β-Si3N4 was studied in LDA, where its calculated widest gap near the Fermi level equals 4.141 eV and its calculated gap between filled and empty levels equals 4.141 eV. Experiment gives Si3N4 (amorphous) a band gap of 5.0 eV (stoichiometric).
Within PET-OMat-S (machine-learned potential), a nickel atom occupying a cobalt lattice site (NiCo) in skutterudite CoP3 (1 in 8) is found to have a substitution energy of 0.70 eV.
Within PET-MAD-S 1.6+D3(BJ) (machine-learned potential), a free-standing 2D crystal of Sn3SiS4Se4 is found to have a mean in-plane Young's modulus of the sheet of 66.65 N/m.
A neutral tellurium-on-selenium antisite (TeSe) in PbCdSeTe in R3m (28-atom cell) was studied in r²SCAN, where its mean outward shift of the defect site's first shell of neighbours equals 0.102 Å and its largest shift of a host atom equals 0.112 Å.